Simulation summary

| Compound | System | Functional | Remark | FM slab spin moment difference, coated minus uncoated [μB per molecule] |
|---|---|---|---|---|
| bare Co(0001) | ordered monolayer of the phosphonic acid C8H19O3P (R-PO(OH)2 → RPO3* + H2, R = octyl), 4.76 molecules per nm², 1 per cell | optB88-vdW on rev-vdW-DF2 geometries | not checked against measurements; uncertain by about 0.2 μB | 0.6 |